## amorphous oxide with a metal composition of In:Ga:Zn = 4:1:1, O atom (bonded to 4 In; 3.96 Å from the defect) at an O vacancy holding one H (charge -1; as H on metal; the missing O was bonded to 4 In; nearest metals Ga at 1.7 Å, In at 1.7 Å, In at 1.8 Å, In at 3.2 Å and Zn at 3.6 Å)
LAK on r2SCAN geometries results
remark: such values missed their lab check; a learned potential made the glass; it may ionize in a larger cell; metals trap two of the electrons, and in HSE06 such forms are almost never as stable as charge +1
quadrupole coupling C_Q of ¹⁷O: 1.67 MHz